First-principles data

compound; symmetry; system; method; remark; result; experiment
AlBeAsTe; R3m; temperature: 300; r²SCAN; -; c-axis lattice thermal conductivity at 300 K from the Boltzmann transport equation with r2SCAN 45.46 W/m·K; -
Mo3WBi12Te2O36; P1; -; r²SCAN; -; cell volume per atom 13.6 A^3/atom; -
TiSr3Sb; P4/nmm; -; r²SCAN; -; ΔH_f -0.44 eV atom⁻¹; -
RhTe; P63/mmc; -; vdW-DF-cx; -; "mass per unit volume 9.71 g/cm3; energy above the convex hull of competing phases 48 meV per atom; density of states at the Fermi energy 0.59 per eV per atom"; -
MoWY2B8; Pmc21; -; HSE; -; calculated band gap 0.46 eV; -
TiZnLa3S7; P63; -; r²SCAN; the magnetic order is undecided; net magnetization 0.00 μ_B/atom; -
V2GeC MAX phase; -; -; r²SCAN; -; "current spin polarization (I_maj − I_min)/(I_maj + I_min) 0.00 %; lowest intraband plasma frequency over all polarization directions 4.19 eV; largest principal value of the plasma frequency tensor 4.26 eV; ρ_0λ 11.5 10⁻¹⁶ Ω m²; ρλ along the best axis 10.8 10⁻¹⁶ Ω m²; ρλ figure of merit along the least favorable axis 11.9 10⁻¹⁶ Ω m²"; -
ScCdTe; P4/nmm; -; r²SCAN+rVV10, from the Fermi surface; -; mean plasma frequency 4.27 eV; -
HfNb5Mo6; P4/mmm; -; r²SCAN; -; 300 K resistivity of 8-nm-wide square nanowires calculated with the r²SCAN functional 24.2 micro-ohm cm; -
PbCd2TiO6; R3; (10-14) surface; r²SCAN; -; surface formation energy 0.89 J m⁻²; -
niobium dioxide bromide (NbO2Br); Pnma; -; r²SCAN+rVV10 with independent particles and HSE06's gap, at 589 nm; -; "birefringence at 589 nm (if below the direct band gap) 0.077; real part of the refractive index at 589 nm (provided the direct gap exceeds the photon energy) 2.43"; -
Nb2BS; P63/mmc; spin-orbit: if heavy; phonons alone in r²SCAN, at 300 K; -; "phonon-limited electrical resistivity at 300 K (r2SCAN, including any spin-orbit correction) 19.12 micro-ohm cm; r2SCAN electron mean free path at 300 K, including any spin-orbit correction 7.3 nm"; -
ZrTi3O8; C222; -; HSE; -; "calculated direct gap E_g^dir 3.85 eV; calculated electronic band gap E_g with SOC included 3.85 eV; mass per unit volume 4.18 g/cm3; energy above the convex hull of competing phases 26 meV per atom"; -
GaCd2Mg4Li; I4/mcm; (101) surface plane; r²SCAN; -; surface formation energy 0.67 J m⁻²; -
RuCo3Si4; R3; -; r²SCAN; -; "highest magnetic moment on any atom 0.67 μB; saturation magnetic polarisation J_s 0.00 T; absolute DOS spin polarization at E_F 0.00 %; energy of the lowest non-ferromagnetic order relative to the ferromagnetic state -8.2 meV per magnetic atom"; -
PbBi4Ta2O11Te; Pmc21; -; r²SCAN; -; "mass per unit volume 9.50 g/cm3; energy above the convex hull of competing phases 18 meV per atom; energy of cohesion 5.14 eV atom⁻¹"; -
Nb2TaNa3O6; P-6m2; -; HSE; -; calculated direct gap E_g^dir 2.21 eV; -
Mo3BiTe3; Imma; -; r²SCAN, intrinsic part, bands filled at 300 K; -; "spin Hall conductivity (r2SCAN) 35 ħ/e S/cm; r2SCAN spin Hall conductivity with spin polarization parallel to the spin current 48 ħ/e S/cm"; -
Ga2ZnCu3; R3m; -; r²SCAN; -; net magnetization 0.00 μ_B/atom; -
HfPt3O8; P2/m; -; HSE; -; cell volume per atom 11.2 A^3/atom; -
Li3B3Te2O12; Ia-3d; -; r²SCAN; -; cell volume per atom 8.7 A^3/atom; -
Mg14Sc2N3; P-3m1; -; r²SCAN; -; "shear modulus μ 32 GPa; tensile modulus 81 GPa"; -
InS; C2/m; -; r²SCAN; -; "mass per unit volume 4.44 g/cm3; energy above the convex hull of competing phases 45 meV per atom; energy of cohesion 3.34 eV atom⁻¹"; InS (Pnnm): density 5.18 g/cm³
WMoTe2S2; Pmc21; (013) surface; r²SCAN+rVV10; may be polar; surface formation energy 0.83 J m⁻²; -